Simulation summary

Formula, Symmetry, Case, Method, Result
Ti2GaC(11-20), R3m, 7.6 Å thin film, PBEsol, surface formation energy 2.57 J/m2
Rh4CoAl5, P4/mmm, -, r²SCAN+rVV10, N(E) within ~0.2 eV of EF 0.221 states/eV per atom; spin polarization near EF 17.70 %; largest atomic spin magnetic moment 0.714 Bohr magnetons
YIn3, C2/m, "neutral yttrium vacancy defect (site 2 of 2), 36-atom supercell, In-rich conditions", r2SCAN, formation energy 0.13 eV
ordered In0.2Ga0.6Al0.2Sb(010), Cm, 4.4 Å thin film, GAM, EA 3.67 eV
Ba2In3Bi2, C2/m, "(100) surface, 17.3 Å film", PBEsol, average nearest-neighbor distance 3.203 Å; slab thickness between the outermost nuclei 15.06 Å; minimum nearest-neighbour distance 2.945 Å
ScRu2Bi(110), Fm-3m, 9.1 Å thin film, HSE12s+SOC, calculated electronic band gap 0.00 eV
ordered W0.75Mo0.25Ru3, Pmm2, "neutral tungsten antisite on the ruthenium site (site 2 of 8), 32-atom supercell, referenced to the pure elements", r2SCAN, formation energy 0.56 eV
ordered In0.75Ga0.25Te0.375Se0.375S0.25, Cm, -, rev-vdW-DF2, mixing enthalpy with respect to R3m In3GaSe3S and R3m In3GaTe3S 4.823 meV atom⁻¹